Calculated properties

Formula; Space group; System; Method; Remark; Surface energy [J/m²]
silver manganese fluoride Ag3MnF7; Cm, no. 8; (010) facet, 10.6 Å thick film; GGA-PBEsol; -; 0.29
NdCuGa3; I4mm; (100) surface, 4.2 Å film; GGA-PBEsol; -; 1.23
(11-20)-oriented InAl3PAs3 surface; R3m, no. 160; 6.1 Å thick film; HSE; -; 0.82
orthorhombic LaYO3; Pnma; (100) surface, 12.1 Å film; vdW-DF-cx; doubtful: it includes the strain energy of another functional's geometry; 1.28